Computed values

We ran DFT (PBEsol) on chalcopyrite MgSiAs2 [I-42d] (remark: doubtful) and found that its mean electronic relative permittivity is 10.33 and its long-wavelength refractive index (mean over directions) is 3.213. We ran DFT (PBE) on Al3InAs4 [P-43m, No. 215] (under uniaxial strain of +1% in the [110] direction) (remark: doubtful) and found that its mean electronic relative permittivity is 10.90 and its long-wavelength refractive index (mean over directions) is 3.302. When willemite-II Si3N4 is calculated with PBE+D3(BJ), the mean electronic relative permittivity is 4.664, the long-wavelength refractive index (mean over directions) is 2.160 and the birefringence (extraordinary less ordinary index) is 0.000. When Si3N4 (amorphous) is measured, the electronic permittivity is 3.8. When Si3N4 (amorphous, noncrystalline) is measured, the refractive index is 2.066 (at 413.3 nm). When GaAl2PAs2 [P3m1, No. 156] ((0001) biaxial strain, ε_∥ = +2%, ε_⊥ = 0) is calculated with DFT (PBEsol) (remark: doubtful), the mean electronic relative permittivity is 10.72 and the long-wavelength refractive index (mean over directions) is 3.274.